DFT results

A surface Zn atom (bonded to O, and to 2 N of the adsorbate; 1.5 Å above the adsorbate-free surface's top heavy atom) beside the adsorbed product of the step Hf(NMe2)3* → Hf(NMe2)2* + NMe2* (earlier: Hf(NMe2)4 dissociates at its bond to NMe2) on clean wz-ZnO(101̄0) surface (adsorbate coverage of 0.75 per nm²) was studied in HSE06 ΔSCF on r2SCAN+rVV10 geometries (remark: its lab check passed, but had no case like this; its calibration, in a metal, may not carry over; the product may have lower forms), where its binding energy Eb of the zinc 2p3/2 level with respect to the vacuum level of the surface without adsorbates (calibrated to one measured line) equals 1027.62 eV.

An O atom (bonded to 4 In at 2.12 to 2.25 Å) in amorphous In2O3 (defect-free, quenched sample 1) was studied in LAK on r2SCAN geometries (remark: such values missed their lab check; a learned potential made the glass), where its ¹⁷O quadrupole coupling constant (C_Q) equals -2.33 MHz.

Within r2SCAN+rVV10, the reaction Sn* + 4 F* + Hhfac(g) → Sn vacancy + SnF3(hfac)(g) + HF(g) at a top Sn atom (originally bonded to 6 F) on SnF₄(001) slab (A = 1.65 nm² per surface cell) (remark: this method missed its lab check on which materials etch) is found to have an overall reaction energy, normalised to the number of atoms removed of 4.34 eV.

the reaction CH2OH* → HCHO* + H* on Al/Ir-terminated IrAl(110) was studied in harmonic transition-state theory on optB88-vdW//rev-vdW-DF2 (remark: the same calculation in rev-vdW-DF2 missed its lab check on barriers), where its base-10 logarithm of the forward reaction rate constant in s⁻¹ at 200 °C equals 9.2, its base-10 logarithm of the forward reaction rate constant in s⁻¹ at 300 °C equals 9.8, its base-10 logarithm of the forward reaction rate constant in s⁻¹ at 400 °C equals 10.2 and its log10 of the site-normalized backward rate constant in s⁻¹ at unit coverages, 300 °C equals 5.7.

the V-for-W substitution in freestanding monolayer 2H-WTe₂ was studied in DFT-HSE06 (remark: a hybrid suits the metal reservoir poorly; not checked against measurements), where its formation energy of the neutral defect, referenced to bcc V and bcc W equals -0.59 eV.

the aqueous cleavage of the Sn-O bond of Sn(OH)3-OZn(OH)(H2O)2 (a cluster model of an oxide of In, Ga, Zn or Sn, such as IGZO or ITO) by water (neat H₂O, hydrolytic route, 3 added explicit H₂O) was studied in ωB97M-V/SMD//B3LYP-D4 (remark: this method missed its lab check; the change with temperature is unreliable; the metal has fewer neighbors than in many solids, so may react far more easily than its film; the metal may hold too few waters; ωB97M-V's barriers on metals are below measured ones; forms with a further bridge, which can be much lower, were left out), where its overall free-energy barrier ΔG‡ (80 °C, largest climb from the reactants or any earlier minimum) equals 56.0 kJ mol⁻¹, its log₁₀(k_TST/s⁻¹) per bond (pure H₂O, 80 °C) equals 4.6, its overall free-energy barrier ΔG‡ (160 °C, largest climb from the reactants or any earlier minimum) equals 58.3 kJ mol⁻¹ and its log₁₀(k_TST/s⁻¹) per bond (pure H₂O, 160 °C) equals 5.9.

Interstitial C in 4H-SiC (P63mc) (4H polytype, charge +1, spin 1/2, about C1 symmetry, nucleus: Si with 4 C at 1.83 to 1.88 Å, 2.58 Å from the atom with the most spin, mean of 2 alike) was studied in PBEsol on HSE06 geometries, where its N↑ − N↓ in the atom's Voronoi cell equals 0.036 electrons.

B_Mo in MoSi₂(110) (tetragonal, Mo/Si termination, site depth 0.1 Å) (off-site relaxation of B) was studied in RPBE on rescaled rev-vdW-DF2 geometries (remark: the same calculation in rev-vdW-DF2 missed its lab check on pure metals), where its B-on-Mo defect formation energy E_f (chemical potentials: gas-phase BH₃ − 3/2 H₂ for B, elemental solid for Mo) equals 1.67 eV.

Within PBE0-D3(BJ), the gas-phase reaction InCl2(NEtMe) → InCl(NEtMe) + Cl is found to have an In-Cl bond distance to the departing ligand in the reactant complex of 2.322 Å, a total Wiberg-Mayer bond order to the leaving ligand of 0.88, a relaxed stretching force constant of the bond being broken of 207 N/m, a net Bader charge on the leaving group in the reactant of -0.59 e and a ΔE_elec for dissociation into unrelaxed fragments of 389 kJ mol⁻¹.

the step Ti(CH₃)Br₃* + H* → TiBr₃* + CH₄* on the Al-terminated γ-TiAl(110) surface was studied in rev-vdW-DF2 (remark: this method puts whole depositions too far uphill), where its reaction energy E_rxn, non-interacting separate adsorbates equals 0.21 eV.

Within CCSD(T)//ωB97X-D3(BJ), the gas-phase dissociation 4-ClC6H4NH2 → C6H6N (SMILES Nc1cc[c]cc1) + Cl (parent molecule: 4-chloroaniline) (remark: not checked against measurements) is found to have a 0 K bond dissociation energy of 4.15 eV.

Within r2SCAN+rVV10, CO on hydroxylated α-cristobalite SiO₂(101) with 4.9 Q3 silanols per nm² (molecular adsorption, coverage 0.61 nm⁻²) is found to have a minimum nonbonded C(ads)···H(surf) distance of 2.26 Å and a largest-magnitude change in C-O bond length on adsorption (signed) of -0.002 Å.

The initial uptake of MoCl5 after the inhibitor 1,3-dimethylimidazol-2-ylidene (100 Pa; a full layer wherever it stays) on clean W(110) vs. a-Si₃N₄ bearing 4.3 NH₂/nm² and 4.3 NH/nm² (at 10 Pa precursor) was studied in transition-state theory on rev-vdW-DF2//r2SCAN+rVV10 (no better than guessing on published processes) (remark: this method missed its lab check on sticking probabilities; first steps on ideal surfaces, not a film's selectivity; one patch of a glass that a learned potential made; the limits are for a further step that takes 1 s or no time; the slab has a lower form; this approach missed its lab check on selectivity; uptake on Si3N4 may be too high; uptake on W(110) may be too high), where its lower bound on the orders of magnitude by which uptake is faster on W(110) than on Si₃N₄ at 550 °C equals 0.2 and its upper limit of log10(R_W(110)/R_Si₃N₄) for uptake at 550 °C equals 1.2.

Within LAK on r2SCAN geometries, an In atom (with a share of the trapped electrons; neighbours O at 2.08, 2.35, 2.35 and 2.48 Å; nearest metal In at 2.87 Å; 2.06 Å from the defect) at an O vacancy holding one H (charge -1; as H on metal; the missing O was bonded to 3 In; nearest metals In at 2.1 Å, In at 2.1 Å, In at 2.2 Å, Ga at 3.3 Å and In at 3.3 Å) in a-InGaZnO (In:Ga:Zn = 2:1:2) (remark: such values missed their lab check, which had only other elements; a learned potential made the glass; metals trap two of the electrons, and in HSE06 such forms are almost never as stable as charge +1) is found to have a ¹¹⁵In quadrupolar coupling constant C_Q of -405 MHz and a quadrupolar asymmetry parameter ηQ of 0.30.

the gas-phase oxidative addition Rh(C2H4)Cp + CH3CH2I → Rh(C2H4)(C2H5)CpI was studied in transition-state theory with Eckart tunneling on PBE0-D3(BJ)//ωB97X-D3(BJ) (remark: the same calculation in ωB97M-V missed its lab check on rates; may be far slower at low pressure; backside and radical paths weren't searched), where its common logarithm of the high-pressure limiting rate coefficient in cm³ molecule⁻¹ s⁻¹ at 100 °C equals -15.9, its common logarithm of the high-pressure limiting rate coefficient in cm³ molecule⁻¹ s⁻¹ at 200 °C equals -15.8, its common logarithm of the high-pressure limiting rate coefficient in cm³ molecule⁻¹ s⁻¹ at 300 °C equals -15.6 and its common logarithm of the high-pressure limiting rate coefficient in cm³ molecule⁻¹ s⁻¹ at 400 °C equals -15.5.

Within DFT-r2SCAN, the 90 O atoms in a-InGaZnO (In:Ga:Zn = 5:1:6) (defect-free, melt-quenched sample 3) (remark: not checked against measurements; a learned potential made the glass) is found to have an initial-state O 1s core-electron binding energy (CEBE) relative to the mean of all O atoms, averaged across the 8 with bonds to 3 In and 1 Zn of 0.15 eV, an initial-state contribution to the oxygen 1s binding-energy shift, averaged over the 6 atoms bonded to 4 In and referenced to the average of all oxygen atoms of 0.17 eV, an average initial-state O 1s binding energy shift of the 5 atoms coordinated by 1 In, 1 Ga and 2 Zn relative to the overall O average of 0.40 eV, an initial-state O 1s core-electron binding energy (CEBE) relative to the mean of all O atoms, averaged across the 4 with bonds to 1 In and 2 Zn of -0.34 eV, an initial-state O 1s core-electron binding energy (CEBE) relative to the mean of all O atoms, averaged across the 11 with bonds to 1 In and 3 Zn of -0.02 eV and an initial-state contribution to the oxygen 1s binding-energy shift, averaged over the 3 atoms bonded to 3 Zn and referenced to the average of all oxygen atoms of -0.43 eV.

Within HSE06 ΔSCF on r2SCAN geometries, a Ga atom (neighbours O at 1.81, 1.82, 1.82 and 1.92 Å; nearest metal Zn at 2.89 Å; 2.36 Å from the defect) at interstitial H (charge +1; as a hydroxyl; nearest metals Ga at 2.4 Å, Zn at 2.6 Å, Ga at 2.6 Å, In at 2.7 Å and In at 2.7 Å) in amorphous InGaZnO₄ quenched at 270 K/ps (remark: not checked against measurements; a learned potential made the glass; without the cell's charged background, about 0.2 eV higher per unit of positive charge) is found to have a ΔBE(Ga 2p) relative to the Ga mean in the defect-free film of 0.25 eV.

Within scalar-relativistic r2SCAN, an isolated neutral Co–In atom pair (lowest-energy electronic solution found, vs. two non-interacting atoms) (remark: not checked against measurements) is found to have an energy relative to the separated atoms at R = 0.3 Å of 8351.3 eV, an energy relative to the separated atoms at R = 0.35 Å of 5626.2 eV, an energy relative to the separated atoms at R = 0.4 Å of 3917.1 eV, an energy relative to the separated atoms at R = 0.45 Å of 2825.3 eV, an energy relative to the separated atoms at R = 0.5 Å of 2052.6 eV and an energy relative to the separated atoms at R = 0.6 Å of 1080.7 eV.

Within LAK on r2SCAN geometries, an O atom (bonded to 2 In and 1 Ga at 1.93 to 2.14 Å) in amorphous In-Ga-Zn oxide (In:Ga:Zn = 4:1:1) (defect-free, quenched sample 1) (remark: such values missed their lab check; a learned potential made the glass) is found to have a ¹⁷O quadrupole coupling constant (C_Q) of -3.61 MHz.

Within ωB97M-V/SMD//B3LYP-D4, the cleavage of the Si-N bond in Si(NH₂)₂F-NH₂ (a Si3N4 model cluster) by aqueous F⁻ (3 additional explicit water molecules, 1 M etchant, associative mechanism) (remark: this method missed its lab check; ωB97M-V's Si-N barriers are far below those from measured etch rates) is found to have a gas-phase electronic energy term in the Gibbs free energy barrier ΔG‡ at 25 °C of 59.4 kJ mol⁻¹, a ΔΔG‡_solv (continuum model, 25 °C) of 15.8 kJ mol⁻¹, a ZPE correction to the activation free energy at 25 °C of -1.4 kJ mol⁻¹, a ΔH_therm contribution to ΔG‡(25 °C) of -2.7 kJ mol⁻¹ and an entropic barrier −TΔS‡ at 25 °C of 9.6 kJ mol⁻¹.

gaseous RhFCl2 (name: dichlorofluororhodium) was studied in ωB97M-V without VV10//ωB97X-D3(BJ), where its magnitude of the dipole moment equals 1.56 D.

Within r2SCAN+rVV10//rev-vdW-DF2, CCCHCCC* → CHCCC* + C2* on Mo(321) (remark: not checked against measurements) is found to have a reaction energy E_rxn, non-interacting separate adsorbates of -0.70 eV.

Within rev-vdW-DF2//r2SCAN+rVV10, SiF4 adsorbed on amorphous Al2O3 with 7.2 F per nm² (coverage 0.90 per nm², intact) (remark: not checked against measurements; one small patch, and a learned potential made the glass; the surface is metastable, as it has a lower form; at best metastable, as a reacted form is lower in r2SCAN+rVV10; a bond of the surface opens) is found to have an electronic adsorption energy ΔE_ads, exothermic negative of -0.85 eV.

Within rev-vdW-DF2, the reaction CH2* → CH* + H* on Ir(111) precovered with 7.8 CH per nm² (1.03 nm² cell) is found to have a C-H bond length in the transition state (breaking bond) of 1.41 Å, a magnitude of the TS imaginary frequency with the slab atoms held fixed of 542 cm⁻¹, a Bader charge on the adsorbate in the transition state (net) of -0.27 e and a zero-point energy correction to the forward activation energy of -0.13 eV.